{"compound": "tetragonal WRu2Ga(1 1 0) surface", "space_group": "P4/mmm, no. 123", "system": "t_film = 4.2 Å", "method": "TM", "remark": "doubtful: it includes the strain energy of another functional's geometry", "surface energy [J/m2]": 2.74}
{"compound": "monoclinic Rh4AlGa3Ge2", "space_group": "Cm, no. 8", "method": "DFT-PBEsol", "density of states within about 0.4 eV of the Fermi level [states/eV per atom]": 0.480, "energy of mixing from Rh2Ga2Ge and Rh2Al2Ge in the P-3m1 structure [meV/atom]": 0.080}
{"compound": "tetragonal SrRhIrGe2", "space_group": "I-4m2, no. 119", "system": "V(Ge)^×, 25 atoms/cell", "method": "DFT-PBEsol", "density of states within about 0.4 eV of the Fermi level [states/eV per atom]": 0.416}
{"compound": "tetragonal Ti2MoPt", "space_group": "P4/mmm, no. 123", "method": "EAM (force field)", "volume [Å³/atom]": 16.4}